Calculated properties

When PbCd3Ti4O12 (R-3) is calculated with r2SCAN, the density is 5.95 g/cm³, the energy above competing phases is 8 meV/atom and the cohesive energy is 5.48 eV/atom.

When Al2Nb6O11(0001) (#164) is calculated with r2SCAN (remark: on (0001), C next to Al, H to O), the energy of CH4's fragments side by side in r2SCAN is 0.05 eV.

We ran r2SCAN+rVV10 on Mg3GeTe(0001) (#166) and found that its ionization potential is 5.09 eV.

We ran PBEsol on Sc5Ni3 (#193) and found that its net moment is 0.00 μB per atom.

When spinel GaV2O4 (#227) is calculated with PBEsol, the energy of formation is -2.08 eV per atom.

When Pt4Zn(101) (#87) is calculated with r2SCAN, the surface energy is 1.79 J/m².

When SrCaHf2O6 (P42mc) is calculated with r2SCAN+rVV10, the energy of formation is -3.71 eV per atom.

We ran r2SCAN on ScMgNi4 (#216) and found that its energy of formation is -0.38 eV per atom.

When Sc2AsS(10-10) (#194) is calculated with PET-MAD, on structures that it relaxed and DFT didn't (remark: on (10−10), N next to Sc, H to As and Sc), the barrier to splitting adsorbed NH3 by a learned potential, which relaxed the structures is 0.99 eV, the transition-state energy for splitting NH3 by a learned potential, which relaxed the structures is -0.31 eV and the energy of NH3's fragments side by side by a learned potential, which relaxed the structures is -0.79 eV.

When HgTa2O6 (#60) is calculated with r2SCAN, the energy of formation is -2.48 eV per atom.

When Rh4As3Se5 (#146) is calculated with r2SCAN, the volume is 17.9 Å³ per atom.

When ScPd7 (#65) is calculated with r2SCAN, the energy of formation is -0.46 eV per atom.

We ran r2SCAN on CaAsOF5 (P1) and found that its shear modulus is 18 GPa and its Young's modulus is 41 GPa.

We ran PBEsol on MnRh2ZnSb (#129) and found that its energy of formation is -0.27 eV per atom.

When ZnSCl2 (C2) is calculated with PBE0, the calculated band gap is 4.70 eV.

We ran HSE06 on ordered Ge2.5Si0.5As2 (#12) and found that its calculated band gap is 1.83 eV.

We ran PBEsol on LaPaO4 (I41/amd) and found that its bulk modulus is 197 GPa.

We ran r2SCAN+rVV10 on Sc3As2S(010) (#71) and found that its surface energy is 0.88 J/m².

We ran r2SCAN on Hf4MoC5 (C2/m) and found that its shear modulus is 200 GPa and its Young's modulus is 479 GPa.

We ran r2SCAN+rVV10 on Zn2SiO4 (#148) and found that its density-of-states mass of the electrons is 0.39 mₑ, its density-of-states mass of the holes is 4.05 mₑ, its electrons' least distance to the next band, among the states near their edge is 2.78 eV, its electron mass in the lightest direction is 0.38 mₑ, its electron mass in the heaviest direction is 0.40 mₑ and its distance from the electrons' edge to the other spin's is 0.00 eV.

We ran r2SCAN+rVV10 on ordered Cs0.5Li0.5Al2SbTe2(061) (#5) (remark: a learned potential puts a cut that couldn't be used 0.11 J/m² lower) and found that its semilocal electron affinity is 3.37 eV and its semilocal ionisation energy is 4.91 eV.

We ran r2SCAN on TaMo2O6 (#136) and found that its largest atomic moment is 1.00 μB, its magnetisation is 0.00 T, its size of the spin polarisation at Fermi level is 0.00 % and its lead of parallel spins over the best other order is -86 meV per magnetic atom.

When NaBeN (P213) is calculated with r2SCAN, the energy of formation is -0.53 eV per atom.

When ordered Ge0.25Si0.75O2 (#9) is calculated with r2SCAN, the energy of formation is -2.67 eV per atom.